Relaxed structures from a DFT study of interstitial H near the interface of amorphous HfO2 on amorphous SiO2

They can include metastable forms and reference structures, such as a clean host or a free molecule. Learned potentials proposed many of the starting structures, and made any amorphous part.

A periodic cell (HHf40O150Si35, charge +1), relaxed in r2SCAN:
226
Lattice="11 0 0 0 11 0 0 0 24.3671" pbc="T T T"
O 7.037 3.705 0.065
Si 7.989 2.386 0.192
Hf 8.05 7.361 0.159
Hf 3.325 10.781 0.22
O 1.219 3.28 0.558
O 0.821 8.742 0.581
O 7.019 1.274 0.932
Hf 4.338 7.615 0.903
O 9.308 2.813 1.079
Hf 10.61 4.617 1.161
O 6.255 8.014 1.219
O 1.648 0.287 1.266
O 9.05 8.722 1.409
Hf 10.829 10.414 1.388
O 8.724 5.838 1.492
Hf 7.269 10.097 1.489
O 3.992 0.91 1.864
O 3.45 9.294 1.871
O 9.014 0.155 1.981
Hf 2.241 2.123 2.065
O 0.657 5.883 2.291
O 4.163 3.391 2.515
O 3.446 6.715 2.47
Hf 5.656 1.967 2.692
O 0.165 1.412 2.909
O 5.835 10.805 2.929
O 7.377 3.028 2.971
O 0.205 9.148 3.01
Hf 9.238 1.894 3.104
O 9.819 4.134 3.233
Hf 7.905 4.981 3.206
Hf 1.63 7.643 3.211
O 7.541 9.14 3.304
O 1.521 3.48 3.404
Hf 9.339 8.289 3.414
Hf 3.726 10.47 3.495
O 5.98 5.512 3.629
Hf 4.007 5.097 3.668
O 2.55 1.027 3.916
Hf 0.389 5 4.336
O 8.348 6.672 4.336
O 8.172 0.601 4.359
O 10.919 7.112 4.411
O 2.751 8.771 4.462
O 5.362 1.704 4.627
O 2.195 5.993 4.593
Hf 6.67 10.107 4.845
Hf 1.118 1.983 4.98
O 9.996 2.327 5.167
O 4.681 10.186 5.217
O 3.878 3.894 5.318
O 9.276 9.101 5.314
O 7.644 4.425 5.442
O 6.148 8.179 5.44
O 4.482 6.295 5.571
O 0.286 0.165 5.665
Hf 6.546 6.228 5.684
O 1.274 3.88 5.824
O 10.181 5.304 6.04
Hf 9.203 0.34 6.066
Hf 4.124 8.37 6.114
Hf 9.829 7.309 6.22
Hf 4.45 2.21 6.326
O 2.426 1.641 6.604
Hf 9.085 3.618 6.565
Hf 2.757 5.163 6.581
O 7.3 10.648 6.695
O 8.38 1.832 7.149
O 8.046 6.795 7.062
O 0.467 8.04 7.135
Hf 0.829 10.083 7.208
O 2.777 9.71 7.337
O 4.884 0.567 7.518
O 3.171 7.023 7.464
O 5.92 2.891 7.586
O 9.812 10.309 7.753
O 3.421 3.693 7.935
O 5.083 8.748 7.883
O 0.003 3.045 8.009
O 1.256 5.513 8.034
O 5.821 5.765 8.068
Hf 6.77 0.983 8.205
Hf 1.829 2.249 8.479
O 8.793 4.234 8.489
O 0.9 0.456 8.68
Hf 1.678 7.418 8.792
Hf 7.786 6.023 8.938
Hf 4.013 10.345 8.915
Hf 5.113 4.007 9.224
Hf 10.821 4.631 9.227
O 9.778 6.494 9.266
Hf 4.892 7.365 9.313
O 3.327 1.279 9.494
O 8.432 1.109 9.639
O 0.429 8.939 9.599
O 6.092 10.444 9.556
O 3.194 8.497 9.674
Hf 10.107 10.797 9.719
O 6.921 7.582 9.807
O 3.782 5.793 9.923
O 5.964 2.197 10.047
O 6.871 4.621 10.19
O 1.387 3.543 10.275
O 1.066 6.278 10.501
Hf 7.983 2.908 10.553
O 9.064 9.268 10.642
O 9.838 3.704 10.896
Hf 10.415 7.674 10.892
Hf 7.055 9.356 10.915
O 3.991 3.644 11.001
O 10.832 0.902 11.14
O 5.14 8.339 11.322
O 3.892 10.594 11.259
Hf 4.19 1.677 11.366
Hf 2.577 5.059 11.421
Hf 0.272 2.616 11.886
O 8.973 6.644 11.92
O 7.277 10.863 12.136
Si 4.165 9.317 12.191
O 2.371 1.889 12.335
O 7.854 2.407 12.427
O 0.341 7.918 12.593
O 5.406 1.572 12.916
Si 6.962 1.177 12.993
O 1.017 4.354 12.974
O 3.443 5.887 13.011
O 7.293 8.248 13.018
O 2.928 8.696 13.025
Si 8.412 7.059 13.343
O 5.183 9.757 13.452
Si 1.852 1.438 13.836
O 0.323 1.917 13.78
O 1.992 10.868 14.023
Si 0.063 7.623 14.141
Si 6.094 8.607 14.058
O 7.693 5.881 14.181
O 9.643 4.183 14.284
O 9.453 7.807 14.347
Si 0.245 4.577 14.424
Si 4.283 5.993 14.364
O 5.342 7.261 14.38
Si 2.307 9.355 14.387
O 7.408 0.819 14.529
O 5.054 4.584 14.599
O 0.434 6.158 14.671
O 2.801 2.176 14.898
O 0.971 8.667 14.963
Si 8.396 4.775 15.149
O 6.972 9.304 15.409
O 3.392 9.295 15.591
O 7.231 3.782 15.722
O 0.698 3.893 15.82
O 3.496 6.293 15.767
Si 7.666 10.968 15.812
Si 5.617 3.898 15.962
H 6.904 8.752 16.218
O 4.961 2.449 16.28
O 9.184 10.92 16.313
Si 3.405 2.014 16.382
O 9.067 5.506 16.422
O 3.139 0.527 16.929
O 0.322 1.436 16.855
O 6.734 0.326 17.048
Si 0.907 2.961 17.116
Si 3.342 9.95 17.066
O 5.117 4.825 17.216
Si 4.298 6.237 17.183
O 5.513 7.327 17.322
O 2.51 2.939 17.368
Si 10.053 0.659 17.506
O 4.757 9.777 17.771
Si 8.982 5.709 18.012
O 2.329 9.132 18.017
Si 6.136 10.396 18.222
O 9.173 1.787 18.285
O 3.269 6.607 18.367
O 7.742 6.609 18.401
O 7.082 9.078 18.379
O 0.178 3.466 18.477
O 10.298 6.477 18.516
Si 6.509 7.558 18.593
O 10.425 10.556 18.621
O 8.722 4.308 18.757
Si 9.716 3.098 19.094
Si 2.633 7.936 19.084
O 5.978 0.232 19.555
O 1.276 7.526 19.777
Si 10.729 7.179 19.903
O 5.871 7.261 20.033
Si 9.922 10.166 20.125
O 9.924 8.557 20.211
O 3.622 8.48 20.259
O 8.422 10.696 20.41
Si 7.06 0.5 20.718
O 9.715 2.887 20.707
O 7.27 2.083 20.773
O 10.497 6.138 21.124
Si 4.709 7.625 21.113
O 10.9 10.884 21.195
Si 8.383 2.867 21.645
O 3.958 6.312 21.678
O 7.813 4.331 21.993
O 6.375 0.001 22.075
O 5.429 8.528 22.263
Si 0.43 0.344 22.65
O 0.992 1.882 22.592
O 5.208 4.248 22.644
O 1.031 7.524 22.634
Si 10.668 6.585 22.679
O 2.599 4.135 22.759
Si 3.883 5.167 22.852
Si 6.159 9.749 23.042
O 1.734 10.298 22.96
O 8.547 2.054 23.052
Si 6.693 4.646 23.138
O 9.421 7.46 23.142
Si 1.983 2.82 23.497
O 6.787 6.178 23.548
Si 1.6 8.695 23.559
O 10.78 5.343 23.718
O 3.201 8.634 23.841
O 7.531 9.353 23.802
O 10.447 0.046 23.866
O 3.116 1.81 24.076
O 3.934 5.945 24.259
O 5.286 10.274 24.318

A periodic cell (HHf40O150Si35, charge +1), relaxed in r2SCAN:
226
Lattice="11 0 0 0 11 0 0 0 24.3671" pbc="T T T"
O 7.037 3.692 0.048
Si 7.981 2.365 0.173
Hf 8.043 7.348 0.159
Hf 3.32 10.78 0.214
O 1.209 3.258 0.569
O 0.804 8.744 0.582
O 7.008 1.26 0.921
Hf 4.325 7.615 0.906
O 9.302 2.793 1.057
Hf 10.597 4.611 1.159
O 6.246 8.005 1.208
O 1.644 0.283 1.254
O 9.032 8.71 1.413
Hf 10.824 10.42 1.405
O 8.718 5.82 1.483
Hf 7.265 10.09 1.487
O 3.985 0.907 1.861
O 3.453 9.295 1.869
O 8.999 0.147 1.99
Hf 2.227 2.107 2.082
O 0.655 5.867 2.29
O 4.157 3.39 2.523
O 3.445 6.717 2.475
Hf 5.652 1.966 2.694
O 0.157 1.381 2.896
O 5.835 10.807 2.929
O 7.376 3.022 2.964
O 0.202 9.143 3.014
Hf 9.239 1.889 3.108
O 9.82 4.121 3.224
Hf 7.906 4.976 3.216
Hf 1.631 7.637 3.225
O 7.536 9.144 3.312
O 1.507 3.454 3.42
Hf 9.334 8.293 3.426
Hf 3.73 10.464 3.5
O 5.988 5.516 3.631
Hf 4.02 5.1 3.674
O 2.543 1.011 3.921
Hf 0.394 4.988 4.341
O 8.354 6.672 4.332
O 8.185 0.606 4.374
O 10.926 7.107 4.414
O 2.764 8.767 4.463
O 5.369 1.706 4.632
O 2.2 5.986 4.592
Hf 6.677 10.12 4.858
Hf 1.133 1.981 5.012
O 10.014 2.334 5.173
O 4.687 10.197 5.225
O 3.898 3.898 5.322
O 9.285 9.101 5.327
O 7.654 4.429 5.443
O 6.161 8.189 5.457
O 4.494 6.304 5.574
O 0.3 0.168 5.699
Hf 6.56 6.237 5.703
O 1.294 3.884 5.833
O 10.193 5.303 6.041
Hf 9.216 0.341 6.087
Hf 4.139 8.384 6.133
Hf 9.855 7.312 6.232
Hf 4.477 2.221 6.344
O 2.452 1.651 6.62
Hf 9.092 3.624 6.576
Hf 2.778 5.171 6.585
O 7.311 10.659 6.708
O 8.07 6.806 7.065
O 0.487 8.055 7.139
O 8.403 1.836 7.168
Hf 0.843 10.096 7.254
O 2.793 9.725 7.361
O 4.905 0.581 7.543
O 3.191 7.035 7.466
O 5.947 2.904 7.598
O 9.822 10.331 7.787
O 3.451 3.707 7.942
O 5.105 8.771 7.896
O 0.031 3.057 8.019
O 1.28 5.529 8.027
O 5.859 5.787 8.069
Hf 6.791 0.992 8.233
Hf 1.86 2.265 8.501
O 8.821 4.261 8.491
O 0.918 0.481 8.713
Hf 1.704 7.434 8.796
Hf 4.039 10.359 8.95
Hf 7.818 6.053 8.953
Hf 5.14 4.027 9.241
Hf 10.851 4.652 9.222
O 9.821 6.523 9.248
Hf 4.93 7.389 9.33
O 3.354 1.297 9.521
O 0.458 8.961 9.6
O 6.118 10.466 9.599
O 8.46 1.133 9.666
O 3.216 8.505 9.679
O 6.962 7.62 9.812
Hf 10.125 10.829 9.755
O 3.832 5.802 9.925
O 5.993 2.223 10.061
O 6.897 4.65 10.198
O 1.427 3.567 10.275
O 1.107 6.293 10.497
Hf 8.003 2.933 10.574
O 9.097 9.287 10.673
O 9.869 3.735 10.896
Hf 10.445 7.689 10.895
O 4.019 3.662 11.031
Hf 7.084 9.374 10.978
O 10.867 0.933 11.178
O 5.153 8.347 11.31
O 3.921 10.605 11.284
Hf 4.225 1.688 11.402
Hf 2.631 5.099 11.445
Hf 0.308 2.667 11.871
O 9.002 6.63 11.884
Si 4.209 9.323 12.216
O 7.359 10.879 12.204
O 2.417 1.904 12.392
O 7.883 2.442 12.44
O 0.384 7.884 12.601
O 5.46 1.583 12.928
O 1.095 4.394 12.954
O 3.535 5.97 13.008
O 7.284 8.194 12.976
O 2.947 8.726 13.034
Si 7.025 1.202 13.055
Si 8.418 7.036 13.306
O 5.235 9.751 13.44
Si 1.809 1.395 13.835
O 0.353 2.067 13.809
O 1.64 10.811 13.817
O 7.719 5.841 14.141
Si 0.074 7.564 14.142
Si 6.221 8.697 14.14
O 9.68 4.154 14.246
O 9.469 7.757 14.316
Si 2.193 9.405 14.307
Si 0.287 4.527 14.405
Si 4.359 6.098 14.372
O 5.399 7.361 14.515
O 7.47 0.947 14.601
O 5.083 4.661 14.625
O 0.453 6.107 14.68
O 2.82 1.837 15.003
O 0.992 8.584 14.988
Si 8.447 4.764 15.116
O 7.115 9.396 15.301
O 3.266 9.629 15.502
O 7.264 3.825 15.749
Si 7.751 10.862 15.732
O 0.743 3.868 15.817
O 3.49 6.342 15.765
Si 5.656 3.931 15.953
O 9.305 10.905 16.217
O 4.997 2.485 16.258
O 9.174 5.466 16.381
Si 3.472 1.992 16.461
O 0.424 1.402 16.878
Si 3.385 10.032 17.036
O 6.959 0.246 17.098
Si 0.952 2.948 17.117
O 5.122 4.845 17.233
Si 4.161 6.136 17.212
O 3.357 0.601 17.284
O 2.563 2.997 17.345
H 5.104 8.363 17.319
Si 10.092 0.638 17.442
O 4.934 9.655 17.417
O 5.347 7.332 17.52
Si 9.012 5.687 17.957
O 2.497 9.091 17.983
O 9.217 1.795 18.194
O 7.648 6.475 18.211
Si 6.233 10.324 18.164
O 3.105 6.477 18.372
O 0.22 3.448 18.483
O 10.238 6.558 18.517
O 7.01 8.966 18.601
O 10.424 10.557 18.607
O 8.779 4.312 18.746
Si 6.545 7.433 18.735
Si 9.74 3.068 19.062
Si 2.629 7.889 19.076
O 5.881 0.175 19.462
O 1.229 7.668 19.763
Si 10.691 7.239 19.907
O 5.939 7.009 20.148
Si 9.873 10.2 20.101
O 3.741 8.361 20.164
O 9.848 8.588 20.226
O 8.362 10.74 20.311
Si 6.964 0.477 20.638
O 7.17 2.06 20.739
O 9.655 2.814 20.667
O 10.508 6.167 21.106
Si 4.737 7.518 21.144
O 10.826 10.9 21.203
Si 8.319 2.816 21.603
O 3.889 6.273 21.702
O 7.775 4.293 21.953
O 6.316 10.928 21.992
O 5.426 8.467 22.263
O 0.956 1.873 22.597
O 1.028 7.517 22.637
Si 0.389 0.336 22.654
O 5.187 4.234 22.653
Si 10.667 6.578 22.678
O 2.571 4.114 22.775
Si 3.855 5.132 22.886
O 1.698 10.289 22.942
O 8.494 2.016 23.017
Si 6.147 9.718 23.022
Si 6.684 4.627 23.123
O 9.416 7.445 23.142
Si 1.957 2.794 23.505
O 6.794 6.162 23.522
Si 1.581 8.696 23.562
O 10.779 5.327 23.704
O 3.185 8.634 23.837
O 7.521 9.343 23.783
O 10.421 0.04 23.881
O 3.109 1.787 24.046
O 3.925 5.929 24.279
O 5.274 10.262 24.286

A periodic cell (HHf40O150Si35, charge -1), relaxed in r2SCAN:
226
Lattice="11 0 0 0 11 0 0 0 24.3671" pbc="T T T"
O 7.022 3.689 0.061
Hf 8.008 7.355 0.142
Si 7.974 2.37 0.165
Hf 3.297 10.749 0.216
O 1.177 3.261 0.573
O 0.79 8.733 0.594
O 7 1.258 0.909
Hf 4.315 7.588 0.885
O 9.284 2.797 1.074
Hf 10.573 4.609 1.148
O 6.22 8.02 1.234
O 1.619 0.263 1.28
O 9.011 8.725 1.397
Hf 10.795 10.401 1.377
O 8.697 5.837 1.508
Hf 7.233 10.085 1.456
O 3.97 0.894 1.868
O 3.436 9.284 1.875
O 8.983 0.149 1.98
Hf 2.211 2.096 2.065
O 0.639 5.868 2.28
O 4.154 3.387 2.519
O 3.429 6.71 2.472
Hf 5.639 1.961 2.689
O 0.145 1.403 2.916
O 5.824 10.804 2.924
O 7.359 3.019 2.975
O 0.174 9.142 3.011
Hf 9.223 1.884 3.103
O 9.804 4.12 3.233
Hf 7.892 4.976 3.22
Hf 1.615 7.643 3.208
O 7.521 9.144 3.298
O 1.512 3.461 3.413
Hf 9.311 8.285 3.407
Hf 3.714 10.461 3.495
O 5.97 5.507 3.64
Hf 4 5.094 3.668
O 2.53 1.009 3.925
Hf 0.383 4.989 4.326
O 8.334 6.67 4.341
O 8.169 0.601 4.369
O 10.907 7.105 4.4
O 2.741 8.764 4.462
O 5.346 1.704 4.628
O 2.185 5.988 4.587
Hf 6.667 10.11 4.848
Hf 1.115 1.979 5.003
O 9.995 2.325 5.181
O 4.676 10.188 5.218
O 3.878 3.896 5.32
O 9.261 9.098 5.313
O 7.641 4.428 5.46
O 6.146 8.181 5.455
O 4.476 6.301 5.578
O 0.288 0.162 5.708
Hf 6.542 6.229 5.713
O 1.272 3.883 5.823
O 10.178 5.303 6.029
Hf 9.201 0.343 6.081
Hf 4.12 8.382 6.133
Hf 9.834 7.309 6.219
Hf 4.453 2.216 6.342
O 2.43 1.66 6.624
Hf 9.09 3.624 6.587
Hf 2.754 5.169 6.582
O 7.291 10.66 6.7
O 8.054 6.808 7.068
O 0.468 8.046 7.125
O 8.379 1.838 7.16
Hf 0.823 10.086 7.267
O 2.776 9.734 7.353
O 4.888 0.574 7.537
O 3.157 7.035 7.453
O 5.921 2.903 7.591
O 9.793 10.334 7.781
O 3.431 3.711 7.942
O 5.083 8.761 7.895
O 0.009 3.061 8.016
O 1.262 5.518 8.021
O 5.846 5.79 8.068
Hf 6.769 0.995 8.232
Hf 1.838 2.268 8.517
O 8.801 4.258 8.499
O 0.89 0.487 8.714
Hf 1.682 7.419 8.798
Hf 7.804 6.059 8.961
Hf 4.03 10.354 8.956
Hf 5.119 4.033 9.242
Hf 10.841 4.646 9.241
O 9.814 6.52 9.219
Hf 4.912 7.392 9.347
O 3.341 1.289 9.508
O 0.435 8.964 9.565
O 6.101 10.466 9.598
O 8.438 1.15 9.653
O 3.191 8.504 9.667
Hf 10.089 10.845 9.748
O 6.943 7.628 9.81
O 3.818 5.806 9.932
O 5.978 2.228 10.049
O 6.878 4.656 10.2
O 1.403 3.56 10.278
O 1.088 6.281 10.493
Hf 7.991 2.944 10.581
O 9.068 9.301 10.659
O 9.853 3.744 10.909
Hf 10.41 7.696 10.867
O 4.013 3.666 11.023
Hf 7.056 9.374 11.013
O 10.822 0.955 11.159
O 5.123 8.353 11.306
O 3.914 10.602 11.282
Hf 4.217 1.685 11.395
Hf 2.631 5.098 11.494
O 8.945 6.659 11.831
Hf 0.293 2.661 11.918
Si 4.188 9.325 12.24
O 7.353 10.907 12.182
O 2.386 1.929 12.316
O 7.869 2.454 12.442
O 0.361 7.883 12.54
O 5.45 1.584 12.913
O 1.102 4.397 12.988
O 3.54 5.926 13.048
O 7.258 8.217 12.974
O 2.915 8.73 13.031
Si 7.016 1.21 13.07
Si 8.388 7.048 13.278
O 5.227 9.755 13.447
Si 1.911 1.501 13.846
O 0.372 1.953 13.792
O 2.107 10.942 14.019
O 7.731 5.836 14.105
Si 0.065 7.655 14.102
Si 6.203 8.7 14.187
O 9.745 4.241 14.251
O 9.455 7.773 14.26
Si 4.384 6.05 14.432
Si 2.29 9.405 14.396
Si 0.335 4.644 14.454
O 5.398 7.344 14.468
O 7.465 0.947 14.599
O 5.183 4.638 14.586
O 0.528 6.228 14.666
O 2.861 2.311 14.848
O 0.871 8.81 14.861
Si 8.476 4.802 15.122
O 7.153 9.422 15.282
O 3.3 9.243 15.619
O 7.346 3.785 15.699
Si 7.802 10.877 15.748
O 0.759 3.949 15.847
O 3.561 6.215 15.826
Si 5.733 3.916 15.939
O 9.386 10.966 16.138
O 5.057 2.462 16.204
Si 3.491 2.077 16.325
O 9.147 5.559 16.378
O 3.189 0.588 16.782
O 0.437 1.48 16.86
Si 3.441 10.023 17.041
Si 1.003 3.002 17.138
O 7.135 0.27 17.155
O 5.262 4.797 17.218
O 2.613 2.996 17.342
Si 4.308 6.135 17.293
O 4.998 9.924 17.335
Si 10.119 0.688 17.412
O 5.397 7.337 17.46
H 1.636 7.483 17.586
Si 9.004 5.775 17.973
O 9.253 1.846 18.182
O 2.572 9.431 18.211
Si 6.255 10.377 18.158
O 7.707 6.605 18.292
O 0.263 3.489 18.506
O 3.327 6.314 18.532
O 10.288 6.56 18.521
O 10.41 10.593 18.575
O 8.793 4.355 18.705
Si 6.464 7.508 18.662
O 7.002 9.037 18.661
Si 2.463 7.819 18.8
Si 9.761 3.127 19.04
O 5.933 0.28 19.448
Si 10.735 7.26 19.904
O 1.266 7.659 19.922
O 5.935 7.051 20.123
O 3.641 8.306 20.051
Si 9.889 10.21 20.068
O 9.854 8.607 20.209
O 8.412 10.806 20.355
Si 6.989 0.509 20.636
O 9.662 2.877 20.657
O 7.177 2.097 20.788
Si 4.643 7.534 21
O 10.444 6.18 21.106
O 10.866 10.901 21.175
Si 8.34 2.857 21.603
O 3.893 6.27 21.708
O 7.786 4.324 21.989
O 6.337 10.937 21.99
O 5.327 8.482 22.207
Si 0.394 0.321 22.629
O 0.963 1.86 22.605
O 5.173 4.214 22.668
Si 10.632 6.558 22.663
O 1.013 7.456 22.696
O 2.564 4.107 22.786
Si 3.849 5.144 22.859
O 8.535 2.056 23.026
Si 6.087 9.692 22.956
O 1.693 10.27 22.964
Si 6.663 4.625 23.13
O 9.407 7.444 23.172
Si 1.944 2.798 23.512
O 6.75 6.152 23.572
Si 1.563 8.667 23.564
O 10.714 5.296 23.695
O 7.455 9.31 23.765
O 10.417 0.028 23.858
O 3.159 8.615 23.864
O 3.072 1.793 24.111
O 3.909 5.902 24.288
O 5.241 10.265 24.252

A periodic cell (HHf40O150Si35, charge -1), relaxed in r2SCAN:
226
Lattice="11 0 0 0 11 0 0 0 24.3671" pbc="T T T"
O 7.053 3.718 0.101
Hf 8.061 7.385 0.136
Si 8 2.394 0.211
Hf 3.327 10.779 0.219
O 0.78 8.755 0.496
O 1.241 3.303 0.554
Hf 4.352 7.621 0.874
O 7.021 1.284 0.952
O 9.321 2.828 1.098
Hf 10.626 4.637 1.15
O 6.261 8.032 1.228
O 1.641 0.283 1.269
Hf 10.819 10.396 1.326
O 9.056 8.753 1.388
O 8.745 5.867 1.506
Hf 7.262 10.1 1.466
O 3.998 0.906 1.874
O 3.431 9.287 1.884
O 9.03 0.168 1.963
Hf 2.243 2.12 2.058
O 0.676 5.894 2.283
O 4.191 3.396 2.517
O 3.468 6.708 2.45
Hf 5.671 1.97 2.701
O 0.189 1.456 2.926
O 5.843 10.8 2.928
O 7.392 3.034 2.99
O 0.227 9.136 2.964
Hf 9.256 1.898 3.104
O 9.837 4.147 3.239
Hf 7.923 4.995 3.213
Hf 1.665 7.65 3.208
O 7.56 9.144 3.288
O 1.56 3.499 3.4
Hf 9.358 8.293 3.394
Hf 3.737 10.472 3.498
O 5.996 5.515 3.643
Hf 4.022 5.097 3.672
O 2.56 1.026 3.922
Hf 0.407 5.013 4.326
O 8.372 6.681 4.339
O 8.188 0.599 4.354
O 10.943 7.125 4.402
O 2.76 8.776 4.473
O 5.367 1.701 4.634
O 2.217 6 4.585
Hf 6.69 10.097 4.84
Hf 1.128 1.992 4.98
O 10.006 2.325 5.173
O 4.701 10.181 5.216
O 3.892 3.893 5.322
O 9.289 9.108 5.293
O 6.164 8.174 5.443
O 7.662 4.437 5.453
O 4.493 6.296 5.582
O 0.296 0.169 5.669
Hf 6.554 6.223 5.713
O 1.283 3.89 5.815
O 10.194 5.313 6.025
Hf 9.21 0.349 6.071
Hf 4.133 8.375 6.13
Hf 9.835 7.314 6.206
Hf 4.455 2.204 6.339
O 2.428 1.648 6.612
Hf 9.107 3.622 6.575
Hf 2.764 5.161 6.589
O 7.309 10.648 6.691
O 8.377 1.839 7.145
O 8.064 6.81 7.069
O 0.463 8.048 7.133
Hf 0.842 10.089 7.216
O 2.789 9.725 7.333
O 3.146 7.031 7.446
O 4.891 0.559 7.529
O 5.921 2.888 7.588
O 9.815 10.312 7.752
O 3.426 3.691 7.936
O 5.089 8.741 7.891
O 0.007 3.049 7.995
O 1.258 5.506 8.028
O 5.84 5.77 8.056
Hf 6.773 0.974 8.225
Hf 1.83 2.244 8.501
O 8.805 4.251 8.479
O 0.899 0.455 8.686
Hf 1.661 7.412 8.798
Hf 4.032 10.337 8.945
Hf 7.796 6.04 8.954
Hf 5.116 4 9.239
Hf 10.825 4.627 9.236
O 9.794 6.492 9.272
Hf 4.9 7.361 9.331
O 3.338 1.277 9.493
O 8.437 1.112 9.634
O 0.419 8.932 9.608
O 6.095 10.443 9.591
O 3.179 8.483 9.651
Hf 10.093 10.779 9.731
O 6.934 7.598 9.808
O 3.798 5.775 9.92
O 5.97 2.199 10.04
O 6.876 4.626 10.184
O 1.384 3.527 10.274
O 1.07 6.258 10.497
Hf 7.977 2.903 10.568
O 9.056 9.256 10.665
O 9.838 3.702 10.887
Hf 10.408 7.658 10.925
O 3.991 3.628 11.008
Hf 7.049 9.349 11.016
O 10.824 0.907 11.121
O 3.872 10.57 11.243
O 5.111 8.316 11.273
Hf 4.184 1.656 11.393
Hf 2.582 5.055 11.442
Hf 0.263 2.614 11.905
O 8.964 6.636 11.921
O 7.355 10.905 12.146
Si 4.168 9.29 12.19
O 2.354 1.873 12.332
O 7.854 2.443 12.432
O 0.374 7.848 12.6
O 5.434 1.559 12.892
Si 7.004 1.192 13.05
O 0.98 4.336 13.007
O 3.426 5.909 12.99
O 7.265 8.221 12.987
O 2.93 8.679 13.022
Si 8.39 7.061 13.352
O 5.218 9.75 13.366
Si 1.834 1.406 13.838
O 0.298 1.863 13.764
O 2.009 10.84 14.007
Si 6.139 8.671 14.145
O 7.683 5.883 14.186
Si 0.071 7.6 14.161
O 9.61 4.198 14.346
O 5.314 7.312 14.324
O 9.466 7.805 14.315
Si 4.273 6.052 14.361
Si 2.341 9.333 14.404
Si 0.212 4.565 14.477
O 7.451 0.917 14.571
O 5.013 4.618 14.564
O 0.425 6.141 14.723
O 2.766 2.176 14.881
O 0.994 8.649 14.958
Si 8.338 4.784 15.2
O 6.995 9.406 15.288
O 3.446 9.284 15.58
O 7.156 3.777 15.689
O 3.439 6.318 15.733
O 0.668 3.842 15.849
Si 7.606 10.861 15.771
Si 5.551 3.921 15.938
O 4.926 2.453 16.232
O 9.15 10.879 16.294
Si 3.392 1.985 16.361
O 8.923 5.452 16.531
O 3.122 0.491 16.86
O 0.292 1.375 16.855
O 6.715 0.326 17.02
Si 0.891 2.887 17.134
Si 3.39 9.926 17.074
O 5.016 4.831 17.177
Si 4.245 6.278 17.172
H 7.716 7.605 17.154
O 5.383 7.393 17.251
O 2.495 2.882 17.365
Si 10.005 0.583 17.483
O 4.745 9.837 17.874
O 2.325 9.11 17.967
Si 8.672 5.653 18.125
Si 6.176 10.417 18.242
O 9.185 1.714 18.324
O 3.168 6.567 18.349
Si 6.682 7.571 18.292
O 0.221 3.37 18.529
O 9.893 6.601 18.592
O 7.121 9.185 18.59
O 10.381 10.486 18.62
O 7.274 6.092 18.749
O 8.764 4.198 18.812
Si 2.533 7.903 19.048
Si 9.751 3.013 19.125
O 5.999 0.39 19.507
O 1.093 7.512 19.581
O 5.774 7.535 19.819
Si 10.564 7.221 19.896
Si 9.89 10.204 20.146
O 3.399 8.418 20.328
O 9.869 8.611 20.376
O 8.445 10.824 20.505
Si 7.029 0.564 20.711
O 9.747 2.805 20.752
O 7.226 2.15 20.863
Si 4.71 7.662 20.961
O 10.468 6.149 21.125
O 10.944 10.935 21.156
O 4.062 6.286 21.6
Si 8.414 2.864 21.675
O 6.322 0.007 22.05
O 7.911 4.348 22.065
O 5.367 8.526 22.234
Si 0.461 0.383 22.607
O 1.041 1.915 22.582
O 1.068 7.525 22.582
O 5.26 4.235 22.656
Si 10.697 6.596 22.659
O 2.657 4.148 22.752
Si 3.948 5.192 22.79
O 1.76 10.328 22.935
Si 6.124 9.734 22.989
O 8.563 2.047 23.09
Si 6.737 4.648 23.152
O 9.471 7.473 23.179
Si 2.023 2.85 23.494
Si 1.607 8.714 23.5
O 6.808 6.18 23.571
O 10.822 5.361 23.715
O 10.477 0.089 23.828
O 7.503 9.348 23.771
O 3.19 8.658 23.855
O 3.127 1.826 24.111
O 3.969 5.979 24.204
O 5.282 10.263 24.309
